Calculated properties

r2SCAN predicts that the (110) facet of Hg2SeS (P-4m2) has an ionization potential of 5.61 eV.
r2SCAN predicts that the (100) surface of HgTe (F-43m) has an ionization potential of 5.12 eV. In the lab, HgTe (F-43m) shows an ionisation energy of 5.5 eV (photoelectric threshold).
r2SCAN gives the (100) facet of RbNbOI4 (C2) an ionization potential of 6.39 eV.
r2SCAN gives the (20-1) surface of ThTi2O6 (C2/m) an ionization potential of 7.52 eV.
r2SCAN+rVV10 gives the (100) facet of Na2HgSiTe4 (I-42m) an ionization potential of 5.51 eV.
r2SCAN gives the (100) surface of NiO (Fm-3m) an ionization potential of 4.78 eV. As measured, NiO (Fm-3m) has an ionisation energy of 5.4 eV.
r2SCAN gives the (120) facet of NaCu7Ga8O16 (C2/m) an ionization potential of 4.70 eV.
r2SCAN+rVV10 predicts that the (100) facet of C2SO4F4 (P21/c) has an ionization potential of 8.82 eV.
r2SCAN+rVV10 predicts that the (001) facet of BaIn2P2 (P21/m) has an ionization potential of 3.57 eV.
r2SCAN predicts that the (102) facet of MgGa2SnAs4 (I-42m) has an ionization potential of 5.18 eV.
r2SCAN+rVV10 gives the (001) facet of Ba4Hf3S10 (I4/mmm) an ionization potential of 4.46 eV.
r2SCAN+U+rVV10 gives the (110) surface of WMo2O6 (P42/mnm) an ionization potential of 5.23 eV.
r2SCAN predicts that the (001) surface of α'-Sr2SiO4 (Pnma) has an ionization potential of 4.47 eV.
r2SCAN gives the (100) surface of CoSbS (P213) (no spin) an ionization potential of 4.96 eV.
r2SCAN+rVV10 gives the (001) facet of BaSbSe2F (P-1) an ionization potential of 5.79 eV.
r2SCAN predicts that the (010) facet of SrCoGe2O6 (C2/c) has an ionization potential of 5.21 eV.